{"compound": "bare RuAl(110) surface", "system": "Cl atom (in Cl3OW; bonded to W) of reacted WOCl4 (split into Cl3OW (on Al and Ru) and Cl (on Al and Ru)), areal coverage of 1.00 per square nanometer", "method": "r²SCAN ΔSCF on r²SCAN+rVV10 geometries", "remark": "its lab check passed, but had no case like this; other products may be lower", "binding energy E_b of the chlorine 2p3/2 level with respect to the Fermi energy after calibration to one experimental line [eV]": 198.55}
{"compound": "gaseous Se(NH2)2", "system": "name: diamidoselenium", "method": "ωB97M-V//ωB97X-D3(BJ)", "remark": "the ion is at best metastable", "Se 4p character of the added electron's orbital in the geometry-optimised anion [%]": 47, "N 2p character of the added electron's orbital in the geometry-optimised anion [%]": 43, "Se 4s character of the added electron's orbital in the geometry-optimised anion [%]": 4, "rms radius of the anion orbital holding the extra electron after geometry relaxation [Å]": 2.1}
{"compound": "methylated amorphous SiO₂ with 2.8 Si-CH₃/nm² and 1.4 OH/nm² (model of SiOCH)", "system": "reaction O-H* + CoCp(CO)2 → O-Co(CO)2* + CpH (CoCp(CO)2 = dicarbonyl(cyclopentadienyl)cobalt), 1.45 nm² supercell", "method": "rev-vdW-DF2//r²SCAN+rVV10", "remark": "not checked against measurements; a structure isn't fully relaxed; one patch of a glass that a learned potential made; the slab may have a lower form", "overall energy change of reaction from isolated reactants to isolated products [eV]": 1.52, "byproduct desorption energy, E_des [eV]": 0.72}
{"compound": "the gas-phase ion-pair formation e⁻ + SnCl → Sn⁺ + Cl⁻ + e⁻", "method": "ωB97M-V//ωB97X-D3(BJ)", "remark": "not checked against measurements", "0 K thermochemical threshold energy [eV]": 7.34}
{"compound": "amorphous In-Ga-Zn oxide (In:Ga:Zn = 3:1:2)", "system": "In atom (bonded to 6 O; 3.38 Å from the defect) at interstitial H (charge -1; as a hydroxyl; nearest metals Zn at 2.3 Å, Zn at 2.5 Å, In at 2.8 Å, In at 2.8 Å and Zn at 2.9 Å)", "method": "LAK on r²SCAN geometries", "remark": "such values missed their lab check, which had only other elements; a learned potential made the glass; it may ionize in a larger cell; metals trap two of the electrons, and in HSE06 such forms are almost never as stable as charge +1", "QCC C_Q for In-115 [MHz]": 231}
{"compound": "Cu_Ru substitutional defect at the coincidence-site interface of RuAl(110) and cubic (3C) SiC(111) with Si termination", "system": "most open Ru site, solute density 1/1.64 nm⁻², coincidence cell 13:20, twist 16.1°, ε(SiC) = 0.8%, -1.3%", "method": "r²SCAN", "remark": "not checked against measurements; an idealized interface, with no sites tried inside the SiC; the host has moments that may be an artifact", "E_seg relative to a substitutional site in bulk RuAl (negative if bound) [eV]": 0.64}
{"compound": "reaction Ti(NH2)CpCl2* + H* → Ti(NH2)CpCl* + HCl* on N/Ti-terminated TiN(100)", "method": "harmonic transition-state theory on r²SCAN+rVV10//rev-vdW-DF2", "remark": "the same calculation in rev-vdW-DF2 missed its lab check on barriers; only an estimate, as no saddle converged; a reactant or product has no intact minimum", "200 °C forward rate constant per site at unit coverages, log10(k/s⁻¹)": -14.8, "300 °C forward rate constant per site at unit coverages, log10(k/s⁻¹)": -9.6, "400 °C forward rate constant per site at unit coverages, log10(k/s⁻¹)": -6.0}
{"compound": "amorphous InGaZnO4 of low density (4.75 g/cm³)", "system": "In atom (bonded to 6 O at 2.08 to 2.64 Å), defect-free, quenched sample 6", "method": "LAK on r²SCAN geometries", "remark": "such values missed their lab check, which had only other elements; a learned potential made the glass; the sign means little, as η is near 1", "QCC C_Q for In-115 [MHz]": -210}
{"compound": "a-TiO₂ with an OH site density of 4.1 sites/nm²", "system": "reaction O-[C5H13O2Si]* + Hf(NMe2)4 → O-Hf(NMe2)3* + [C5H13O2Si]NMe2* (Hf(NMe2)4 = tetrakis(dimethylamido)hafnium) at a full inhibitor layer of trimethoxy(propyl)silane (bound by Si(nPr)(OMe)3 + H* → SiC5H13O2* + CH4O; 2.0 per nm²), less one molecule per cell,, 1.46 nm² supercell", "method": "HSE06-D3(BJ)//r²SCAN+rVV10", "remark": "not checked against measurements; one patch of a glass that a learned potential made; other bonds change too", "ΔE, separated reactants → adsorbed products [eV]": -0.69}
{"compound": "amorphous In-Ga-Zn-O (In:Ga:Zn = 3:1:1)", "system": "O atom (bonded to 3 In; 3.03 Å from the defect) at an O vacancy holding two H (charge +2; as one H on metal and a hydroxyl; the missing O was bonded to 3 In; nearest metals In at 1.8 Å, In at 2.5 Å, In at 2.7 Å, Zn at 3.3 Å and In at 3.5 Å)", "method": "r²SCAN", "remark": "such values missed their lab check; a learned potential made the glass", "NQCC C_Q for ¹⁷O [MHz]": 4.95, "electric field gradient asymmetry parameter": 0.65}
{"compound": "gas-phase dissociation MoO2Cl2(NHMe2)⁺ (in loosely held pieces) → MoO2Cl(NHMe2) + Cl⁺", "method": "ωB97M-V//ωB97X-D3(BJ)", "remark": "not checked against measurements", "energy change on dissociation at 0 K [eV]": 7.61}
{"compound": "dimerized Si(100)-(2×1) surface saturated with one Cl atom per dimer atom", "system": "(tert-butyl)phosphine adsorbed, 10 Pa gas pressure, 1.18 nm² cell", "method": "transition-state theory on rev-vdW-DF2//r²SCAN+rVV10", "remark": "not checked against measurements", "log₁₀ of the equilibrium fractional surface coverage of the undissociated molecule at 250 °C, reactions excluded": -10.0}